First-principles data

Formula; Space group; System; Method; Remark; Result
SnSi9; I-4; on the lattice of GeSi9; DFT-LDA; -; reciprocal of the direction-averaged inverse hole effective mass 0.223 m_0
Ta2O5; Cmmm; -; DFT (PBEsol); -; reciprocal of the direction-averaged inverse hole effective mass 2.181 m_0
BeCd₄Zn₃Te₈ (beryllium cadmium zinc telluride); Pm, no. 6; -2% biaxial strain in the (100) plane; DFT-LDA; -; "reciprocal of the direction-averaged inverse hole effective mass 0.230 m_0; E(ε) − E(0) 6.207 meV/atom; average in-plane stress (tensile positive) -1.733 GPa"
TlScF₄ (thallium scandium fluoride); P4/mmm, no. 123; -; DFT (PBE); doubtful; reciprocal of the direction-averaged inverse hole effective mass 1.882 m_0
ReO3-type O₃W; -; -3% uniaxial strain along [110]; r2SCAN meta-GGA; doubtful; reciprocal of the direction-averaged inverse hole effective mass 1.638 m_0
Zn₂Sn₃O₈ (zinc tin oxide); P6₃mc, no. 186; -; DFT (PBEsol); doubtful; reciprocal of the direction-averaged inverse hole effective mass 3.106 m_0
MgNiO2; R-3m; -1.2% biaxial strain in the (0001) plane; DFT (PBEsol); doubtful; reciprocal of the direction-averaged inverse hole effective mass 5.001 m_0
ordered Ba₀.₅Sr₀.₅Zr₀.₅Ti₀.₅O₃; Pmm2, no. 25; +4.5% biaxial strain in the (001) plane; PBE+U; doubtful; reciprocal of the direction-averaged inverse hole effective mass 1.654 m_0
ordered CuIn₀.₅Al₀.₅Te₂; I-4, no. 82; -; revPBE; -; reciprocal of the direction-averaged inverse hole effective mass 0.168 m_0
ordered MgSn₀.₅Si₀.₅O₃; R3, no. 146; +3% uniaxial strain along [0001], other dimensions held; DFT-LDA; -; reciprocal of the direction-averaged inverse hole effective mass 2.148 m_0
ordered In₀.₅Ga₀.₃₇₅Al₀.₁₂₅N; Pm, no. 6; +3% shear strain between [001] and [010]; AM05; -; "reciprocal of the direction-averaged inverse hole effective mass 0.246 m_0; E(ε) − E(0) 2.186 meV/atom; σ_shear 1.735 GPa"
monoclinic Ge₂In₂O₇; -; at 12 GPa; DFT (PBE); -; reciprocal of the direction-averaged inverse hole effective mass 1.696 m_0
Y2InGaS6; P-6m2; -; DFT (PBEsol); -; reciprocal of the direction-averaged inverse hole effective mass 0.611 m_0
Ga3Sb2P5; R3m; -; DFT (PBE); doubtful: the gap is so narrow that the bands may be inverted; reciprocal of the direction-averaged inverse hole effective mass 0.249 m_0
ordered W₀.₅Mo₀.₅O₂; P-6m2, no. 187; -3% biaxial strain in the (0001) plane, other dimensions held; MS2; -; reciprocal of the direction-averaged inverse hole effective mass 0.546 m_0
ordered Sc₀.₆In₀.₄N; I4/mmm, no. 139; +1.5% biaxial strain in the (110) plane; DFT (PBE); doubtful; reciprocal of the direction-averaged inverse hole effective mass 0.480 m_0